Computed values

| Formula | Symmetry | Case | Method | Remark | Result |
|---|---|---|---|---|---|
| CoCuNi(11-20) slab | P3m1, no. 156 | 6.2 Å thin film | r²SCAN | - | density of states within about 0.2 eV of the Fermi level 0.711 states/eV per atom; spin polarisation near the Fermi level -61.60 %; largest spin moment on one atom 2.086 μB |
| NbTa | Cmmm, no. 65 | - | optB88-vdW | - | density of states within about 0.2 eV of the Fermi level 1.396 states/eV per atom; mean Fermi velocity 5.419 10⁵ m/s |
| Sb2SrZn2 | P-3m1, no. 164 | - | r2SCAN+D4 | doubtful | density of states within about 0.2 eV of the Fermi level 0.025 states/eV per atom |
| AgAl(10-11) slab | R-3m, no. 166 | 7.7 Å thin film | PW91 | doubtful | density of states within about 0.2 eV of the Fermi level 0.358 states/eV per atom |
| BiClNb | P3m1, no. 156 | nanosheet, 1-layer slab | GGA-PBEsol | - | density of states within about 0.2 eV of the Fermi level 0.544 states/eV per atom |
| Co | Fm-3m | (111) surface, 8.0 Å film | GGA-PBE | - | density of states within about 0.2 eV of the Fermi level 0.748 states/eV per atom; spin polarisation near the Fermi level -60.58 %; largest spin moment on one atom 1.758 μB |
| Si4TaZr(110) slab | F222, no. 22 | 6.4 Å thin film | GGA-PBE | - | density of states within about 0.2 eV of the Fermi level 0.571 states/eV per atom |
| CoGeNiSi(100) slab | P21, no. 4 | 13.5 Å thin film | GGA-PBEsol | - | density of states within about 0.2 eV of the Fermi level 0.531 states/eV per atom |
| L12 Au3Li(111) slab | - | 6.9 Å thin film | GGA-PBE | doubtful | density of states within about 0.2 eV of the Fermi level 0.396 states/eV per atom |
| cubic CZr | - | - | LDA | - | density of states within about 0.2 eV of the Fermi level 0.153 states/eV per atom; mean Fermi velocity 5.608 10⁵ m/s |
| PTe2Ti2 | R-3m, no. 166 | - | rev-vdW-DF2 | - | density of states within about 0.2 eV of the Fermi level 0.465 states/eV per atom |
| GdN | Fm-3m | (001) surface, 7.3 Å film | GGA-PBEsol | - | density of states within about 0.2 eV of the Fermi level 0.030 states/eV per atom; spin polarisation near the Fermi level 46.85 %; largest spin moment on one atom 6.910 μB |
| CuLaO3(11-20) slab | R-3c, no. 167 | 11.0 Å thin film | GGA-PBEsol | doubtful: the cells may differ in a second way, such as a distortion that only some of them made, so their differences needn't come from the stated change | density of states within about 0.2 eV of the Fermi level 0.355 states/eV per atom |
| C3Hf4N(11-20) slab | R-3m, no. 166 | 8.2 Å thin film | GGA-PBEsol | - | density of states within about 0.2 eV of the Fermi level 0.285 states/eV per atom |
| AlAu2Mn(110) slab | Fm-3m, no. 225 | 6.8 Å thin film | LDA (VWN) | - | density of states within about 0.2 eV of the Fermi level 0.508 states/eV per atom; spin polarisation near the Fermi level -22.21 %; largest spin moment on one atom 4.019 μB |
| YNiC2 | Amm2 | (010) surface, 9.0 Å film | LDA | - | density of states within about 0.2 eV of the Fermi level 0.418 states/eV per atom |
| Mo2Re | Fmmm, no. 69 | - | r²SCAN | - | density of states within about 0.2 eV of the Fermi level 0.811 states/eV per atom; mean Fermi velocity 6.910 10⁵ m/s |
| trigonal FeGa2S4 | - | - | LDA | - | density of states within about 0.2 eV of the Fermi level 0.594 states/eV per atom; spin polarisation near the Fermi level -46.98 %; largest spin moment on one atom 3.167 μB |
| Co2InSb(100) slab | P21, no. 4 | 14.8 Å thin film | GGA-PBEsol | - | density of states within about 0.2 eV of the Fermi level 0.906 states/eV per atom; spin polarisation near the Fermi level -31.27 %; largest spin moment on one atom 1.014 μB |
| rock-salt InP(001) slab | Fm-3m, no. 225 | 13.8 Å thin film | GGA-PBE | - | density of states within about 0.2 eV of the Fermi level 0.580 states/eV per atom |
| Ge2Ni2Sr | I4/mmm, no. 139 | - | GGA-PBE | - | density of states within about 0.2 eV of the Fermi level 0.634 states/eV per atom |
| NiPdSi2(010) slab | Pmc21, no. 26 | 11.9 Å thin film | GGA-PBE | - | density of states within about 0.2 eV of the Fermi level 0.469 states/eV per atom |
| HfSi4Ti(001) slab | P2/c, no. 13 | 6.3 Å thin film | GGA-PBEsol | - | density of states within about 0.2 eV of the Fermi level 0.436 states/eV per atom |
| rock-salt EuO(110) slab | - | 8.8 Å thin film | GGA-PBEsol | doubtful | density of states within about 0.2 eV of the Fermi level 0.849 states/eV per atom; spin polarisation near the Fermi level 92.68 % |